| compound | space group | functional | result |
|---|---|---|---|
| Ca-Mg-Sn compound Ca3MgSn2 | Ibam | DFT (r2SCAN) | main component Vzz of the EFG tensor at Mg 0.34 ×10²¹ V/m²; Mg-site field-gradient asymmetry parameter 0.10; magnitude of e²qQ/h at the Mg site 1.62 MHz; highest ν_NQR(Mg) 0.486 MHz; main component Vzz of the EFG tensor at Sn 11.9 ×10²¹ V/m²; Sn-site field-gradient asymmetry parameter 0.85 |
| Y-Pd-Au-Sn compound YPdAuSn | F-43m | DFT (r2SCAN) | nearest-neighbour Au–Sn distance 2.97 Å; nearest-neighbour Pd–Sn distance 2.97 Å; nearest-neighbour Y–Pd distance 2.97 Å |